[r2SCAN+rVV10] monoclinic TaW3S4Se4 (No. 6), niobium at the tungsten position (site 3 of 3), 1 in 6: substitution energy E_sub = -1.0 eV
[HSE] rhombohedral Fe4CoAl2 (No. 166), lead at the aluminum position, 1 in 8: density of states N(E) averaged over approximately E_F ± 0.4 eV = 0.364 states/eV per atom, spin polarization near the Fermi level = -40.47 %, total spin moment m_s of the cell = 48.38 μ_B, largest single-site spin moment (m_max) = 2.985 μ_B
[GGA-PBEsol] Pt10InGa5 (P2/m): density of states N(E) averaged over approximately E_F ± 0.4 eV = 0.296 states/eV per atom, VRH shear modulus G = 54.46 GPa, modulus of elasticity (Hill average) = 149.9 GPa, ω_max(Γ) of the simulation cell = 243.4 cm^-1, enthalpy of mixing ΔH_mix from the Pbam end members Pt5Ga3 and Pt5In3 = 17.75 meV atom⁻¹, VRH Poisson's ratio = 0.376
[CAM-B3LYP] In5Ga3P8 (R3m), Al substituting for Ga (site 1 of 3), 16.7% Al (remark: doubtful: differences from other cells or methods may come from unequal k-meshes, smearings or other settings): calculated maximum bandgap in the neighbourhood of the Fermi energy = 4.054 eV, calculated E_LUMO − E_HOMO = 4.054 eV
[HSE] tetragonal Sc2CoAl4Ge2 (No. 139) (remark: doubtful: it includes the strain energy of another functional's geometry): enthalpy of formation = -0.6 eV atom⁻¹
[HSE] orthorhombic ordered Mg0.4Cd0.6S (No. 44), (100) face, 8.1 Å film: E_surf = 0.5 J m-2
[vdW-DF3-opt2] orthorhombic CdSn7O8 (No. 25), ultrathin sheet, 1 layer (remark: doubtful): conduction band minimum below the vacuum level = 4.1 eV
[MACE-MPA-0 (machine-learned potential)] monoclinic Sn3Ge4 (No. 12): cell volume per atom = 28 Å³/atom
[PBEsol+DMFT] monoclinic Ba2MnB2O6 (No. 12), (100) face, 12.5 Å film (remark: not the ground state): largest local d moment surviving at long times in the paramagnet = 4.861 μ_B, maximum equal-time d-shell moment = 4.875 μ_B
[r²SCAN] monoclinic Ba3MgCd3Au4 (No. 8): enthalpy of formation = -0.6 eV atom⁻¹
[r2SCAN+SOC] rhombohedral NaUO4 (No. 166), neutral oxygen vacancy (4-fold site), 24-atom cell: total spin moment m_s of the cell = 1.738 μ_B, largest single-site spin moment (m_max) = 0.232 μ_B, max. abs. orbital moment on a single atom = 0.056 μ_B
[mBEEF] orthorhombic VAl4O7 (No. 63), tantalum at the vanadium position, 1 in 4 (remark: doubtful: the run may have ended in a false, metastable or unconverged electronic or spin state): total spin moment m_s of the cell = 8 μ_B
[GW (G₀W₀@PBEsol)] trigonal Al3B3N3SbP2 (No. 157): calculated energy gap = 1.4 eV
[HSEsol] tetragonal TiNbMo2 (No. 123), iron at the molybdenum position, 1 in 16: density of states N(E) averaged over approximately E_F ± 0.4 eV = 0.880 states/eV per atom
[optB86b-vdW] monoclinic W3ReSe7Te (No. 6) (remark: doubtful: it includes the strain energy of another functional's geometry): enthalpy of formation = -0.4 eV atom⁻¹
[BEEF-vdW] triclinic In6NP2As3 (No. 1): calculated E_LUMO − E_HOMO = 0.000 eV
[GGA-PBEsol] hexagonal MgPt2Ga (No. 194), (10-10) face, 11.0 Å film: density of states N(E) averaged over approximately E_F ± 0.2 eV = 0.412 states/eV per atom
[GGA-PBEsol] tetragonal CdHg2Te3 (No. 119), (100) face, 6.9 Å film: conduction band minimum below the vacuum level = 4.0 eV
[r²SCAN] Pt5Au (P4/mmm), Ni substituting for Pt (site 3 of 3), 10% Ni: lattice parameter a = 2.777 angstrom, lattice parameter c = 11.92 angstrom, average nearest-neighbor distance at the 12-coordinate dopant site = 2.724 angstrom, change in average atomic volume = -2.049 %
[vdW-DF-cx] rhombohedral CsRb2Ag3Bi2 (No. 166): calculated maximum bandgap in the neighbourhood of the Fermi energy = 1.096 eV, calculated E_LUMO − E_HOMO = 1.096 eV
[r2SCAN+rVV10+SOC] triclinic Sb6Se4Te5 (No. 2), neutral hydrogen interstitial defect, 30-atom cell, from the pure elements (remark: doubtful: it includes the strain energy of another functional's geometry): formation enthalpy = 0.9 eV
[GGA-PBEsol] orthorhombic BeSiAs2 (No. 31): cell volume per atom = 19 Å³/atom
[HISS] monoclinic ZrSSe (No. 10): calculated energy gap = 1.5 eV; vs expt.: ZrSSe (P-3m1): band gap = 1.46 eV (single crystal, n-type, approximate)
[rVV10] monoclinic ScBiSb2Te6 (No. 8), neutral antimony vacancy (site 1 of 2), 30-atom cell (remark: doubtful: the moment doesn't fit the electron count, so bands are partly filled on this k-mesh): total spin moment m_s of the cell = 0.573 μ_B, largest single-site spin moment (m_max) = 0.107 μ_B